Computed values

formula & system & theory & remark & energy change per molecule added on taking the packing density from 3.19 to 3.99 per nm² (negative if energy is released) [eV] \\
\hline
unfunctionalized RuAl(110) & ordered monolayer of the phosphonic acid C11H25O4P (R-PO(OH)2 → RPO3H* + ½ H2, R = 11-hydroxyundecyl) & BEEF-vdW on rev-vdW-DF2 geometries & not checked against measurements; r2SCAN+rVV10's magnetism here may be an artefact; a small difference, which magnifies errors & -1.7 \\